According to PBEsol, Hf3ZrTi4Pd4 [I4mm] has an average DOS within approximately ±0.4 eV of the Fermi level of 0.744 states/eV per atom and an energy relative to the composition-weighted average of ZrTiPd and HfTiPd in their P4/mmm forms of -0.142 meV per atom.
At the HSE06 level, a neutral Au-on-Cu antisite (site 1 of 5) in AuCu5Sn3Bi3 [P3m1] (36-atom cell) shows an average DOS within approximately ±0.4 eV of the Fermi level of 0.343 states/eV per atom.